First-principles data

At the MACE-MPA-0 (machine-learned potential) level, S substituting for P (site 2 of 4) in InGa3P3As (Cm) (1 in 12) shows a substitution energy of -0.23 eV.
At the r2SCAN level, Si substituting for Al (12-fold site) in Au7Al5 (C2/m) (1 in 15) shows a substitution energy of 1.05 eV.
At the rVV10 level, Ge substituting for Mo in 2H-MoS2 (P63/mmc) (1 in 8) shows a substitution energy of 4.82 eV.
According to r2SCAN, a Nb-for-Zr substitution (Nb_Zr) (3-fold site) in Zr3GeN2 (P6_3/mmc, No. 194) (1 in 18) has a substitution energy of 1.05 eV.